cadmium(II) bromide (CdBr2), sheet, same cell size and shape as CdCl2 by HSE06@PBE -> electron affinity χ 3.3 eV
ordered Hf0.75Zr0.25O2 in P-4m2, tetragonal, -1.6% (100) biaxial strain by PBE0@PBE -> theoretical E_gap 6.9 eV
ilmenite-type manganese metastannate by LAK (remark: doubtful: it includes the strain energy of another functional's geometry) -> E_form -2.0 eV/atom
C, sheet, -1% uniaxial strain in its plane, at right angles to a shortest lattice vector by HSE06 (remark: doubtful) -> work function Φ 4.2 eV
Mn5Co3N2 in Pmm2, orthorhombic, shear strain of +2.4% between the [010] and [100] directions by PET-OMat-S (machine-learned potential) -> energy difference ΔE with respect to the unstrained lattice 1.222 meV per atom, shearing stress (τ) 1.544 GPa
ordered GeS0.25Se0.75 in Pm, monoclinic by rev-vdW-DF2 -> electron effective mass m* 0.25 mₑ
Ta2O5 in Pmm2, +2.4% biaxial strain in the (001) plane by PW91 -> reciprocal of the direction-averaged inverse hole effective mass 1.876 mₑ
Cu2InGaO4 in P-3m1 by PBE -> cell volume per atom 13 Å3/atom
ordered Mg0.75Zn0.25O in R-3m, rhombohedral by WC -> cell volume per atom 10 Å3/atom
ordered LaNi4Al0.5Ga0.5 in P-6m2, hexagonal by PBEsol -> lattice parameter a 5.115 Å, c 7.653 Å, ρ 8.085 g/cc, mean distance to the closest neighbouring atom 2.498 Å
AgAu3O2 in R-3m, rhombohedral by PBE -> theoretical direct band gap 1.126 eV
ordered SnGe0.5Si1.5N4 in Pm, monoclinic, +2.4% strain applied along the [001] axis by r2SCAN -> lattice parameter a 7.864 Å, cell length b 3.093 Å, c 8.147 Å, ρ 4.791 g/cc, mean distance to the closest neighbouring atom 1.814 Å, minimum first-shell distance around N 1.739 Å